First-principles data

IGZO (P2/m, No. 10), pair made of an In-site vacancy and a Ga antisite on the Zn site, Ga and Zn ordered in rows, charge -1, spin 1/2, on the In site with 6 O at a mean 2.19 Å, about Cs symmetry, nucleus: In with 6 O at 2.15 to 2.21 Å, 3.83 Å from the atom with the most spin | DD-PBE0 on HSE06 geometries | ¹¹⁵In nuclear quadrupole coupling constant 148 MHz | local spin population from Voronoi analysis 0.000 electrons
bixbyite In2O3 (Ia-3), Cu on In's site, charge -1, spin 1/2, on the In site with 6 O at a mean 2.19 Å, about C2 symmetry, nucleus: In with 6 O at 2.13 to 2.23 Å, 3.72 Å from the atom with the most spin, mean of 2 alike | r2SCAN on HSE06 geometries | ¹¹⁵In nuclear quadrupole coupling constant 109 MHz | local spin population from Voronoi analysis 0.001 electrons